solid Fe(C13H9)(C5H5) (C13H9 has SMILES c1ccc2c(c1)cc1cccc[c-]12), molecular crystal, space group Cmc21, 2 formula units per primitive cell by rev-vdW-DF2 → mean Fe-C bond length 2.045 Å, shortest intermolecular C-H contact 2.46 Å, shortest intermolecular C-C contact 3.47 Å, shortest intermolecular H-H contact 2.49 Å
solid Fe(C14H14O2) (C14H14O2 has SMILES c1cc2[c-](c1)COCc1ccc[c-]1COC2), molecular solid, P21/c, 8 f.u. per primitive cell by rev-vdW-DF2 → mean Fe-C bond length 2.024 Å, shortest intermolecular O-H contact 2.31 Å, shortest intermolecular C-H contact 2.65 Å, shortest intermolecular H-H contact 2.15 Å, shortest intermolecular Fe-C contact 4.08 Å